Computed values

tetragonal InCs4Br5 (space group I4)
functional: r2SCAN+rVV10
atomic volume: 44.1 Å^3/atom

orthorhombic Co3Fe (space group Pmma)
functional: r2SCAN meta-GGA
atomic volume: 11.2 Å^3/atom

tetragonal Ag2Pd5Ti (space group I4/mmm)
functional: r2SCAN meta-GGA
atomic volume: 15.4 Å^3/atom

trigonal Pt7Ni2 (space group P-31m)
functional: r2SCAN meta-GGA
atomic volume: 14.6 Å^3/atom

hexagonal Ga2Co3Nd (space group P6/mmm)
functional: r2SCAN meta-GGA
atomic volume: 15.3 Å^3/atom

KScTeSe (space group R3m)
functional: r2SCAN+rVV10
atomic volume: 28.7 Å^3/atom

rhombohedral BeRb2GeBr6 (space group R3)
functional: r2SCAN+rVV10
atomic volume: 33.5 Å^3/atom

monoclinic CuNa3As3 (space group C2/m)
functional: r2SCAN meta-GGA
atomic volume: 20.7 Å^3/atom

Hf2TiAgN (space group P4/mmm)
functional: r2SCAN meta-GGA
atomic volume: 16.1 Å^3/atom

monoclinic AlMn3Te6 (space group Pm)
functional: r2SCAN+rVV10
atomic volume: 28.2 Å^3/atom

Ba2Cu(PO4)2 (space group C2/m)
functional: r2SCAN+U
atomic volume: 16.0 Å^3/atom

tetragonal AlY5 (space group P4/mmm)
functional: r2SCAN meta-GGA
atomic volume: 30.3 Å^3/atom